Calculated properties

[r2SCAN meta-GGA] CaAc2PtO6 in P2_1/c: E_form = -2.78 eV/atom
[r2SCAN+U+rVV10] Li4MnBr6F in F-43m: E_form = -1.61 eV/atom
[r2SCAN meta-GGA] RuSbAs in P2/m: E_form = -0.27 eV/atom
[r2SCAN meta-GGA] NaBi3O4I2 in Amm2: E_form = -1.31 eV/atom
[r2SCAN meta-GGA] TaSeS2 in Pnma: E_form = -0.81 eV/atom
[r2SCAN meta-GGA] Ti2VC2 in Cmcm: E_form = -0.72 eV/atom
[r2SCAN+U] Cs2RbVF6 in R-3m: E_form = -3.17 eV/atom
[r2SCAN meta-GGA] ordered Zr2.5Ti0.5Ru2 in P4/mmm: E_form = -0.56 eV/atom
[r2SCAN+rVV10] Sn2AsSe in I4_1/amd: E_form = -0.24 eV/atom
[r2SCAN+U] RbLiPuCl6 in P-31c: E_form = -2.12 eV/atom
[r2SCAN meta-GGA] Sc2MnSi2 in P4/mbm: E_form = -0.73 eV/atom
[r2SCAN meta-GGA] pyrochlore Sn2Nb2O7: E_form = -2.23 eV/atom
[r2SCAN meta-GGA] BaNp2F11 in Ibam: E_form = -3.88 eV/atom
[r2SCAN meta-GGA] Ba3In3Al2 in Cmcm: E_form = -0.48 eV/atom
[r2SCAN meta-GGA] NbCuGa in I4/mmm: E_form = -0.26 eV/atom
[r2SCAN+rVV10] C13H10F2N2O3 in P-1: E_form = -0.38 eV/atom